DFT results

At the HSE06 ΔSCF on r²SCAN+rVV10 geometries level, a C atom (in C12H15HfS; bonded to 3 C and Hf; one of 2 alike) of the adsorbed product of the step O-Hf(MeCp)2(OMe)* + H2S → O-Hf(MeCp)2(SH)* + MeOH (earlier: Hf(MeCp)2Me(OMe) binds at O-H and loses Me as CH4) on (101) face of alpha-cristobalite SiO2 carrying 4.9 hydroxyls per square nanometre as single silanols (surface coverage 0.61 nm⁻²) (remark: not checked against measurements; the product may have lower forms) shows a core-level C 1s binding-energy shift (relative to C bonded to 3 C and Hf in gaseous Hf(MeCp)2Me(OMe)) of 0.32 eV.